Formula & Space group & System & Theory & net magnetization [μB/atom] \\
\hline
iron monoaluminide (FeAl) & Pnma & - & AM05 & 0.91 \\
KLaFeCl6 & P312 & - & DFT (PBEsol) & 0.44 \\
Ti2Mo2AgCu5 & P4mm & - & DFT (PBEsol) & 0.04 \\
Mg6MnO8 & Fm-3m & -1% uniaxial strain along [001] & DFT (r2SCAN) & 0.20 \\